DFT results

[HSE06 on r2SCAN geometries] amorphous In-Ga-Zn-O (In:Ga:Zn = 1:3:2), O atom (bonded to 1 In and 2 Ga at 1.85 to 2.08 Å), non-defective cell, melt-quench realization 2 (remark: such values missed their lab check; a learned potential made the glass): oxygen-17 quadrupolar coupling C_Q = 5.15 MHz
[HSE06 on r2SCAN geometries] melt-quenched amorphous InGaZnO4 (quench rate 270 K/ps), O atom (bonded to 3 In and 1 Zn; 2.86 Å from the defect) at an O vacancy holding one H (charge -1; as H on metal; the missing O was bonded to 2 In and 2 Zn; nearest metals Zn at 1.8 Å, In at 2.1 Å, Zn at 2.1 Å, In at 2.4 Å and Ga at 3.3 Å) (remark: such values missed their lab check; a learned potential made the glass; it may ionize in a larger cell; metals trap two of the electrons, and in HSE06 such forms are almost never as stable as charge +1): oxygen-17 quadrupolar coupling C_Q = -1.61 MHz
[r2SCAN] amorphous In-Ga-Zn-O (In:Ga:Zn = 2:1:1), O atom (bonded to 2 In and 2 Ga; to 1 In and 2 Ga without the defect; 3.04 Å from the defect) at an O vacancy holding one H (charge +1; as H on metal; the missing O was bonded to 1 In, 1 Ga and 2 Zn; nearest metals In at 1.9 Å, Zn at 2.0 Å, Zn at 2.1 Å, Ga at 2.2 Å and Ga at 3.6 Å) (remark: such values missed their lab check; a learned potential made the glass): oxygen-17 quadrupolar coupling C_Q = 4.04 MHz, electric field gradient asymmetry parameter = 0.53
[LAK on r2SCAN geometries] amorphous In-Ga-Zn-O (In:Ga:Zn = 5:1:3), O atom (bonded to 3 In; 3.02 Å from the defect) at an O vacancy (charge +2; the missing O was bonded to 2 In and 2 Zn; nearest metals Zn at 2.3 Å, In at 2.6 Å, Zn at 2.8 Å, In at 2.8 Å and Ga at 3.1 Å) (remark: such values missed their lab check; a learned potential made the glass; includes a lasting rearrangement of the glass): oxygen-17 quadrupolar coupling C_Q = 4.03 MHz